Simulation summary

aluminum substituted on an Si site at the coincidence interface of Pnma NiSi(010) with bilayer graphene, substituting for Si 1.7 Å from the interface plane, one solute atom per 1.13 nm², matched at 4:21 surface cells, rotated by 12.6°, graphene strained by 2.4% and 1%
functional: r2SCAN+rVV10
remark: not checked against measurements; an idealized interface, with no sites tried inside the graphene
segregation energy from a substitutional site in bulk NiSi (negative if bound): -0.13 eV

Cu substituting for Si at the (111) twin boundary in MnP-type NiSi, substituting on the most open Si site, one solute atom per 1.14 nm²
functional: r2SCAN
remark: not checked against measurements
segregation energy from a substitutional site in bulk NiSi (negative if bound): 0.20 eV